Simulation summary

formula & symmetry & functional & r2SCAN resistivity of a square wire of width 8 nm at 300 K, including any spin-orbit correction [uOhm cm] & electron momentum relaxation time at 300 K (Drude model) [fs] & phonon contribution to the resistivity at 77 K from Ziman's formula with the r2SCAN functional and any spin-orbit coupling (SOC) correction [uOhm cm] & plasma energy ħω_p (r2SCAN) [eV] & (1/ρ)(dρ/dT) of the phonon-limited resistivity at 300 K in r2SCAN with any SOC correction [% per K] & ρ$_{max}$/ρ$_{min}$ over directions (r2SCAN, SOC-corrected where applicable) \\
\hline
V$_3$Mo$_2$Ru & Cmmm & r²SCAN & 20.1 & 14.8 & 0.93 & 5.77 & 0.393 & 1.01 \\